DFT results

With r2SCAN+rVV10//rev-vdW-DF2, we obtain for the reaction 2 MoCl5(g) + 10/3 NH3(g) → Mo2N(s) + 7/6 N2(g) + 10 HCl(g) (remark: this method missed its lab check, putting depositions too far uphill) a reaction energy from total electronic energies of 3.75 eV, a ΔG$_{rxn}$ (200 °C, each gas at 1 bar) of -0.74 eV, a ΔG$_{rxn}$ (300 °C, each gas at 1 bar) of -1.46 eV and a ΔG$_{rxn}$ (400 °C, each gas at 1 bar) of -2.20 eV. With optB88-vdW//rev-vdW-DF2, we obtain for the reaction 9 MoO2Br2(g) + 13 SiCl4(g) + 26 H2(g) → Mo3Si(s) + 6 MoOBr3(g) + 12 SiO(g) + 52 HCl(g) (remark: this method missed its lab check, putting depositions too far uphill) a reaction energy from total electronic energies of 58.47 eV, a ΔG$_{rxn}$ (200 °C, each gas at 1 bar) of 40.08 eV, a ΔG$_{rxn}$ (300 °C, each gas at 1 bar) of 36.31 eV and a ΔG$_{rxn}$ (400 °C, each gas at 1 bar) of 32.59 eV. With r2SCAN+rVV10//rev-vdW-DF2, we obtain for the reaction MoO2(acac)2(g) + 2 Si2H6(g) → Mo(s) + 2 CH3C(O)CHCCH2(g) + 4 SiO(g) + 7 H2(g) (acac: acetylacetonate) (remark: this method missed its lab check, putting depositions too far uphill) a reaction energy from total electronic energies of 11.22 eV, a ΔG$_{rxn}$ (200 °C, each gas at 1 bar) of 3.78 eV, a ΔG$_{rxn}$ (300 °C, each gas at 1 bar) of 2.40 eV and a ΔG$_{rxn}$ (400 °C, each gas at 1 bar) of 1.03 eV. With optB88-vdW//rev-vdW-DF2, we obtain for W(s) growth from the gas-phase reactants W(CO)$_6$ + 6 CH$_3$OH with 12 HCHO as the gaseous by-product (remark: this method missed its lab check, putting depositions too far uphill) a reaction energy from total electronic energies of 9.43 eV, a ΔG$_{rxn}$ (200 °C, each gas at 1 bar) of 5.12 eV, a ΔG$_{rxn}$ (300 °C, each gas at 1 bar) of 4.41 eV and a ΔG$_{rxn}$ (400 °C, each gas at 1 bar) of 3.71 eV. Calculations on the reaction 3/2 [RhCl(CO)2]2(g) + 11/6 Si3H8(g) → Rh3Si4(s) + 3/2 SiCl2(g) + 6 CO(g) + 22/3 H2(g) with RPBE//rev-vdW-DF2 (remark: this method missed its lab check, putting depositions too far uphill) yield a reaction energy from total electronic energies of -0.21 eV. Calculations on the reaction Ni(EtCp)2(g) → Ni(s) + 2 cyclo[C(CHCH3)CHCHCHCH](g) + H2(g) with RPBE//rev-vdW-DF2 (remark: this method missed its lab check, putting depositions too far uphill) yield a reaction energy from total electronic energies of 1.06 eV, a ΔG$_{rxn}$ (200 °C, each gas at 1 bar) of -0.63 eV, a ΔG$_{rxn}$ (300 °C, each gas at 1 bar) of -0.93 eV and a ΔG$_{rxn}$ (400 °C, each gas at 1 bar) of -1.22 eV. Calculations on the reaction Hf(CH3O)(MeCp)2(CH3)(g) + SiHCl3(g) → HfSi(s) + 2 cyclo[C(CH2)CHCHCHCH](g) + CO(g) + H2(g) + CH4(g) + 3 HCl(g) with r2SCAN+rVV10//rev-vdW-DF2 (remark: this method missed its lab check, putting depositions too far uphill) yield a reaction energy from total electronic energies of 8.55 eV, a ΔG$_{rxn}$ (200 °C, each gas at 1 bar) of 3.94 eV, a ΔG$_{rxn}$ (300 °C, each gas at 1 bar) of 3.11 eV and a ΔG$_{rxn}$ (400 °C, each gas at 1 bar) of 2.29 eV. With rev-vdW-DF2, we obtain for the reaction TaH3Cp2(g) + 4 SiHCl3(g) + 13/6 H2(g) → TaSi2(s) + 10/3 CH3CCH(g) + 2 SiCl2(g) + 8 HCl(g) (remark: this method missed its lab check, putting depositions too far uphill) a reaction energy from total electronic energies of 12.72 eV, a ΔG$_{rxn}$ (200 °C, each gas at 1 bar) of 7.62 eV, a ΔG$_{rxn}$ (300 °C, each gas at 1 bar) of 6.59 eV and a ΔG$_{rxn}$ (400 °C, each gas at 1 bar) of 5.56 eV. Calculations on the reaction Ti(CH3)Cl3(g) + 2 SiH3Cl(g) → TiSi2(s) + CH4(g) + 5 HCl(g) with rev-vdW-DF2 (remark: this method missed its lab check, putting depositions too far uphill) yield a reaction energy from total electronic energies of 2.36 eV, a ΔG$_{rxn}$ (200 °C, each gas at 1 bar) of 0.86 eV, a ΔG$_{rxn}$ (300 °C, each gas at 1 bar) of 0.55 eV and a ΔG$_{rxn}$ (400 °C, each gas at 1 bar) of 0.23 eV. With rev-vdW-DF2, we obtain for the reaction 5 Mo((CH3)3CN)2(N(CH3)2)2(g) + 3 SiH4(g) → Mo5Si3(s) + 10 CH3C(CH2)CH3(g) + 20 HCN(g) + 31 H2(g) (remark: this method missed its lab check, putting depositions too far uphill) a reaction energy from total electronic energies of 40.90 eV, a ΔG$_{rxn}$ (200 °C, each gas at 1 bar) of -2.25 eV, a ΔG$_{rxn}$ (300 °C, each gas at 1 bar) of -9.67 eV and a ΔG$_{rxn}$ (400 °C, each gas at 1 bar) of -17.16 eV. Calculations on the reaction Cu(hfac)(cod)(g) + 2 Al(CH3)3(g) → CuAl(s) + Al(hfac)(CH3)2(g) + 1/2 cod(g) + 1/2 cyclo[CHCHCHCHCHCHCHCH](g) + 1/2 C2H4(g) + 3 CH4(g) (cod: 1,5-cyclooctadiene, hfac: hexafluoroacetylacetonate) with RPBE//rev-vdW-DF2 (remark: this method missed its lab check, putting depositions too far uphill) yield a reaction energy from total electronic energies of -2.87 eV, a ΔG$_{rxn}$ (200 °C, each gas at 1 bar) of -4.14 eV, a ΔG$_{rxn}$ (300 °C, each gas at 1 bar) of -4.39 eV and a ΔG$_{rxn}$ (400 °C, each gas at 1 bar) of -4.63 eV. Calculations on the reaction MoH2Cp2(g) + 4 SiCl4(g) + 4 H2(g) → MoSi2(s) + 2 cyclo[CH(SiCl3)CHCHCHCH](g) + 10 HCl(g) with rev-vdW-DF2 (remark: this method missed its lab check, putting depositions too far uphill) yield a reaction energy from total electronic energies of 5.90 eV, a ΔG$_{rxn}$ (200 °C, each gas at 1 bar) of 3.42 eV, a ΔG$_{rxn}$ (300 °C, each gas at 1 bar) of 2.90 eV and a ΔG$_{rxn}$ (400 °C, each gas at 1 bar) of 2.39 eV.